Calculated properties

Rb4PtPdC4 (P-3m1), (11-20) surface, 10.7 Å film / DFT (PBEsol) / mean NN distance: 2.076 Å / vertical distance between the film's topmost and bottommost nuclei: 8.139 Å / shortest interatomic distance: 1.271 Å
BGeLiO4(100) surface (I-4), 4.6 Å thick film / DFT (LDA) / valence band maximum below the vacuum level: 7.3 eV